Simulation summary

| Formula | Symmetry | System | Method | Energy of on-top CO relative to the most favourable alternative site in the random-phase approximation [eV] |
|---|---|---|---|---|
| MgRh2Pb | Pmma | (001) surface, sites: 2 | the study of adsorption in the RPA (on RPBE's orbitals and structures) | -0.45 |